Crystal, System, Theory, Remark, Result
"pyridine adsorbed on chlorinated monoclinic HfO2(-111), with 2.3 terminal Cl and 6.9 bridging Cl per nm²", "coverage 0.76 per nm², intact", ωB97M-V//r2SCAN+rVV10, not checked against measurements, adsorption energy (negative if bound) -0.53 eV
"MeOH adsorbed on fluorinated α-Al2O3(0001), with 15.3 bridging F per nm²", "coverage 0.73 per nm², intact", r2SCAN+rVV10, not checked against measurements, adsorption energy (negative if bound) -0.25 eV
"GaEt3 adsorbed on 4H-SiC(0001), with one OH on each top Si atom", "coverage 1.02 per nm², intact", r2SCAN+rVV10, not checked against measurements; an idealized termination, adsorption energy (negative if bound) -0.75 eV
AlH(N(CH3)2)2 adsorbed on Al-terminated Al3Ti(110), -, r2SCAN+rVV10//rev-vdW-DF2, the same calculation in rev-vdW-DF2 missed its lab check, "adsorption energy (negative if bound) -3.07 eV; formation energy (against Al(s), CH4(g), NH3(g) and H2(g)) 1.16 eV"
Al(CH3)3 on H-capped Ge(110) (one H per top Ge), "coverage 0.74 per nm², intact", RPBE-D3//r2SCAN+rVV10, "not checked against measurements; counts from the monomer, though the vapour can be largely dimers", adsorption energy (negative if bound) -0.46 eV
SiH3N(CH3)2 adsorbed on Ni-terminated δ-Ni2Si(100) (axes b < a < c) precovered with 1.3 iPr-amd per nm², "1.57 nm² cell, iPr-amd: N,N'-diisopropylacetamidinate", r2SCAN+rVV10//rev-vdW-DF2, "the same calculation in rev-vdW-DF2 missed its lab check on clean surfaces; the surface itself rearranges; the layer rearranges into a higher form than its reference, and a lower one may exist", adsorption energy (negative if bound) -1.98 eV
"N2H4 adsorbed on Ru(0001), with a full layer of H in fcc hollows", "coverage 0.99 per nm², intact", rev-vdW-DF2, not checked against measurements, adsorption energy (negative if bound) -0.59 eV
"dried amorphous SiO2 with strained, exposed Si sites, 1.4 free OH/nm² and adsorbed H2S", "coverage 0.69 per nm², intact", CCSD(T)-corrected RPA+rSE//r2SCAN+rVV10, "this method missed its lab check; one small patch, and a learned potential made the glass; the surface is metastable, as it has a lower form", adsorption energy (negative if bound) -0.42 eV